DFT results

| Compound | Space group | Case | expt. | Method | Remark | Enthalpy of formation [eV atom⁻¹] |
|---|---|---|---|---|---|---|
| In₈P₃As₅ | Amm2, #38 | - | - | SCAN | doubtful: it includes the strain energy of another functional's geometry | -0.34 |
| PbBr2 | - | sheet | - | r²SCAN+rVV10 | doubtful: it includes the strain energy of another functional's geometry | -1.17 |
| moissanite-6H (SiC) | - | initial structure: P63mc, variant 2 | formation enthalpy = -65.2 kJ/mol (6H, 298 K) | rev-vdW-DF2 | - | -0.29 |
| AlInSb₂ (aluminum indium antimonide) | Ima2, #46 | - | - | DFT-LDA | - | -0.12 |
| Pb₆C₅Ge | R3, #146 | - | - | GGA-PBEsol | - | 1.33 |
| MoCrSb₄ (molybdenum chromium antimonide) | P2, #3 | - | - | GGA-PBE | - | 0.13 |
| pyrochlore Y₂Mn₂O₇ | - | - | - | vdW-DF-cx | doubtful: it includes the strain energy of another functional's geometry | -2.96 |
| HfSnS₄ (hafnium tin sulfide) | P3̄m1, #164 | - | - | PBE+D3(BJ) | - | -1.12 |
| NiBr₂ (nickel bromide) | P3̄m1, #164 | initialized in the C2/m phase | formation enthalpy = -212 kJ/mol, or -0.732 eV/atom (CdI2 type) | PET-OMat-S (machine-learned potential) | doubtful: it includes the strain energy of another functional's geometry | -0.52 |
| intermetallic Ag₂Cu₃PdSn₂ | Pm, #6 | - | - | MACE-MPA-0 (machine-learned potential) | - | -0.06 |
| Rb₂IrF₆ (rubidium iridium fluoride) | P3̄m1, #164 | - | - | SevenNet-0 (machine-learned potential) | - | -2.19 |
| In₂GaN₃ (indium gallium nitride) | P3m1, #156 | - | - | r²SCAN | - | -0.20 |
| RuNbS₄ (ruthenium niobium sulfide) | P6̄m2, #187 | - | - | PET-OMat-S (machine-learned potential) | doubtful: it includes the strain energy of another functional's geometry | -0.58 |
| MnVC₂ (manganese vanadium carbide) | P6̄m2, #187 | - | - | GGA-PBE | doubtful: it includes the strain energy of another functional's geometry | -0.08 |
| intermetallic NbWMo | P3m1, #156 | - | - | MACE-MPA-0 (machine-learned potential) | - | -0.06 |
| ScBN₂ | P3̄m1, #164 | - | - | DFT-LDA | - | -0.70 |